tetragonal AlCoTa4(110) surface (No. 124), 8.8-Å-thick slab / HSE06 hybrid DFT / mean density of states in a window of roughly ±0.2 eV centred on EF: 0.726 states/eV per atom
tetragonal ZnHg2CdS4(100) surface (No. 121), 5.7-Å-thick slab / r2SCAN+SOC (remark: doubtful: it includes the strain energy of another functional's geometry) / surface energy: 0.74 J m-2
tetragonal CoMnSe2 (No. 115), 2D form, 4-layer stack / r2SCAN+rVV10 (remark: doubtful: the run may have ended in a false, metastable or unconverged electronic or spin state) / work function: 5.21 eV
rhombohedral Ge5S2Se2Te (No. 160), neutral vacancy on the S sublattice (VS) (site 1 of 2), 40-atom host supercell / PBEsol0+SOC / calculated energy separation between the highest filled and lowest empty states: 0.421 eV